DFT results

individual Pt atom on the (111) surface of Cu | PBEsol (remark: the same calculation in r2SCAN+rVV10 missed its lab check on metal adatoms) | adatom binding energy relative to the free atom (negative = bound): -4.919 eV
a single B adatom on Ir(111) | RPBE (remark: not checked against measurements) | adatom binding energy relative to the free atom (negative = bound): -6.098 eV
isolated Ru adatom on the bare ZrN(100) surface | r2SCAN+rVV10 (remark: this method missed its lab check on metal adatoms; the program warned about an electronic state) | adatom binding energy relative to the free atom (negative = bound): -4.492 eV
adsorbed Ru monomer on W(110) with a quarter monolayer of Ru alloyed into the top layer | PBEsol (remark: the same calculation in r2SCAN+rVV10 missed its lab check on metal adatoms; the added element's arrangement is assumed) | adatom binding energy relative to the free atom (negative = bound): -7.465 eV
single Mo adatom on one layer of pseudomorphic Au on Ru(0001) | PBEsol (remark: the same calculation in r2SCAN+rVV10 missed its lab check on metal adatoms; the added element's arrangement is assumed) | adatom binding energy relative to the free atom (negative = bound): -2.490 eV
isolated O adatom on the bare TiN(100) surface | RPBE (remark: not checked against measurements; the program warned about an electronic state) | adatom binding energy relative to the free atom (negative = bound): -5.817 eV
a single W adatom on one layer of pseudomorphic W on Mo(110) | r2SCAN+rVV10 (remark: this method missed its lab check on metal adatoms; the added element's arrangement is assumed) | adatom binding energy relative to the free atom (negative = bound): -6.936 eV
one Ti adatom on pseudomorphic 2 ML Ti/Ta(110) | r2SCAN+rVV10 (remark: this method missed its lab check on metal adatoms; the added element's arrangement is assumed) | adatom binding energy relative to the free atom (negative = bound): -4.156 eV
isolated Al adatom on the bare GaN(10-10) surface | r2SCAN+rVV10 (remark: this method missed its lab check on metal adatoms) | adatom binding energy relative to the free atom (negative = bound): -3.089 eV
single Mo adatom on the Co_0.75Pd_0.25 top layer of Co(0001) | r2SCAN+rVV10 (remark: this method missed its lab check on metal adatoms; functionals disagree on its spin; the added element's arrangement is assumed) | adatom binding energy relative to the free atom (negative = bound): -3.617 eV
single Cu adatom on a (1×1) Cu monolayer on Rh(111) | RPBE (remark: the same calculation in r2SCAN+rVV10 missed its lab check on metal adatoms; the added element's arrangement is assumed) | adatom binding energy relative to the free atom (negative = bound): -2.471 eV
isolated indium atom adsorbed on the graphene basal plane | r2SCAN+rVV10 (remark: this method missed its lab check on metal adatoms) | adatom binding energy relative to the free atom (negative = bound): -0.863 eV
Co/Cl/Si(100)-(2×1) (single Co adatom, one Cl per dimer atom) | HSE06+D3(BJ)//r2SCAN+rVV10 (remark: the same calculation in r2SCAN+rVV10 missed its lab check on metal adatoms; it lies within the top layers, so is no ordinary adatom; functionals disagree on its spin) | adatom binding energy relative to the free atom (negative = bound): -2.281 eV
a single Ru adatom on monolayer MoS2 under 1.5% of biaxial tension | HSE06+D3(BJ)//r2SCAN+rVV10 (remark: the same calculation in r2SCAN+rVV10 missed its lab check on metal adatoms) | adatom binding energy relative to the free atom (negative = bound): -2.779 eV
isolated Ti adatom on the bare AlN(10-10) surface | rev-vdW-DF2 (remark: the same calculation in r2SCAN+rVV10 missed its lab check on metal adatoms; the adatom is metastable, as it's lower once it enters or rearranges the surface) | adatom binding energy relative to the free atom (negative = bound): -4.045 eV
a single Al adatom on Pd(111) | r2SCAN+rVV10 (remark: this method missed its lab check on metal adatoms; the slab's magnetism may be an artefact) | adatom binding energy relative to the free atom (negative = bound): -4.999 eV